First-principles data

Compound & System & Method & Remark & Bond dissociation energy at 0 K [eV] \\
\hline
gas-phase dissociation OMCTS → C7H21O4Si4 (SMILES C[Si]1O[Si](C)(C)O[Si](C)(C)O[Si](C)(C)O1) + CH3 & parent molecule: octamethylcyclotetrasiloxane & PBE0-D3(BJ)//ωB97X-D3(BJ) & not checked against measurements & 3.96 \\
the gas-phase dissociation RhHCl → RhH + Cl & - & ωB97M-V//ωB97X-D3(BJ) & not checked against measurements & 3.21 \\
gas-phase dissociation SeEtF → SeEt + F & - & ωB97M-V//ωB97X-D3(BJ) & not checked against measurements & 3.48 \\
reaction CrOBr$_2$(g) → CrOBr(g) + Br(g) & - & ωB97M-V//ωB97X-D3(BJ) & not checked against measurements & 2.84 \\
gas-phase dissociation MnMe(CO)2 → Mn(CO)2 + CH3 & - & r²SCAN-D4//ωB97X-D3(BJ) & not checked against measurements & 1.56 \\
gas-phase dissociation HNsBu2 → CH3CH2CH(CH3)NH + CH3CHCH2CH3 & parent molecule: di-sec-butylamine & ωB97M-V//ωB97X-D3(BJ) & not checked against measurements & 3.43 \\
the gas-phase dissociation Mg(NEtMe)(OH) → Mg(OH) + NEtMe & - & CCSD(T)//ωB97X-D3(BJ) & not checked against measurements & 3.01 \\
reaction SiH$_2$Br$_2$(g) → SiH$_2$Br(g) + Br(g) & - & CCSD(T)//ωB97X-D3(BJ) & not checked against measurements & 3.90 \\
gas-phase dissociation SnHMe3 → SnHMe2 + CH3 & - & PBE0-D3(BJ)//ωB97X-D3(BJ) & not checked against measurements & 2.87 \\
unimolecular gas-phase decomposition of InCl$_2$(NH$_2$) to InCl$_2$ + NH$_2$ & - & B2GP-PLYP-D3(BJ)//ωB97X-D3(BJ) & not checked against measurements & 2.88 \\
gas-phase dissociation MgH(OiPr) → Mg(OiPr) + H & - & B2GP-PLYP-D3(BJ)//ωB97X-D3(BJ) & not checked against measurements & 2.84 \\
the gas-phase dissociation HC3N → C2H + CN & parent molecule: cyanoacetylene & PBE0-D3(BJ)//ωB97X-D3(BJ) & not checked against measurements & 6.82 \\
the gas-phase dissociation WOF → WF + O & - & B2GP-PLYP-D3(BJ)//ωB97X-D3(BJ) & not checked against measurements & 7.96 \\
gas-phase dissociation RuCpH → RuCp + H & - & ωB97M-V//ωB97X-D3(BJ) & not checked against measurements & 3.16 \\
reaction NbO$_2$Br(g) → NbO$_2$(g) + Br(g) & - & B2GP-PLYP-D3(BJ)//ωB97X-D3(BJ) & not checked against measurements & 4.10 \\
unimolecular gas-phase decomposition of RuO(OH) to RuO + OH & - & CCSD(T)//ωB97X-D3(BJ) & not checked against measurements; some of this molecule's thresholds have a large triples correction; a ground state's spin is unsure & 3.96 \\
unimolecular gas-phase decomposition of Ta(SiH$_3$)Cl$_4$ to TaCl$_4$ + SiH$_3$ & - & ωB97M-V//ωB97X-D3(BJ) & not checked against measurements & 1.85 \\
gas-phase dissociation MoO(OMe)2 → MoO(OMe) + OCH3 & - & CCSD(T)//ωB97X-D3(BJ) & not checked against measurements; some of this molecule's thresholds have a large triples correction; a ground state's spin is unsure & 4.00 \\
the gas-phase dissociation Rh(Me-amd)(C2H4) → Rh(Me-amd) + C2H4 & Me-amd: N,N'-dimethylacetamidinato & r²SCAN-D4//ωB97X-D3(BJ) & not checked against measurements; a ground state's spin is unsure & 2.26 \\
unimolecular gas-phase decomposition of Co(CO)$_2$(NO)(OH$_2$) to Co(CO)(NO)(OH$_2$) + CO & - & B2GP-PLYP-D3(BJ)//ωB97X-D3(BJ) & not checked against measurements & 1.53 \\
the gas-phase dissociation GaMe2(NHtBu) → GaMe2 + NHtBu & - & PBE0-D3(BJ)//ωB97X-D3(BJ) & not checked against measurements & 3.55 \\
reaction TiCl$_2$Br(g) → TiCl$_2$(g) + Br(g) & - & B2GP-PLYP-D3(BJ)//ωB97X-D3(BJ) & not checked against measurements & 3.83 \\
the gas-phase dissociation VCl → V + Cl & - & B2GP-PLYP-D3(BJ)//ωB97X-D3(BJ) & not checked against measurements; a ground state's spin is unsure & 4.18 \\
unimolecular gas-phase decomposition of GaF(OH) to GaF + OH & - & CCSD(T)//ωB97X-D3(BJ) & not checked against measurements & 1.90 \\
gas-phase dissociation ZrCpH2 → ZrCpH + H & - & r²SCAN-D4//ωB97X-D3(BJ) & not checked against measurements & 2.86 \\
gas-phase dissociation Mo(PhEt)(CO)3 → Mo(PhEt)(CO)2 + CO & PhEt: ethylbenzene & ωB97M-V//ωB97X-D3(BJ) & not checked against measurements & 2.08 \\
gas-phase dissociation YCl2(NEtMe) → YCl(NEtMe) + Cl & - & r²SCAN-D4//ωB97X-D3(BJ) & not checked against measurements & 5.35 \\
reaction MoBr$_5$(g) → MoBr$_4$(g) + Br(g) & - & r²SCAN-D4//ωB97X-D3(BJ) & not checked against measurements & 1.42 \\
the gas-phase dissociation TiClBr3 → TiBr3 + Cl & - & CCSD(T)//ωB97X-D3(BJ) & not checked against measurements; some of this molecule's thresholds have a large triples correction & 4.01 \\
the gas-phase dissociation WF5(NEt2) → WF4(NEt2) + F & - & ωB97M-V//ωB97X-D3(BJ) & not checked against measurements & 4.35 \\
gas-phase dissociation AlHMe → AlH + CH3 & - & ωB97M-V//ωB97X-D3(BJ) & not checked against measurements & 1.84 \\
reaction Mg(CF$_3$)Cl(g) → Mg(CF$_3$)(g) + Cl(g) & - & PBE0-D3(BJ)//ωB97X-D3(BJ) & not checked against measurements & 4.60 \\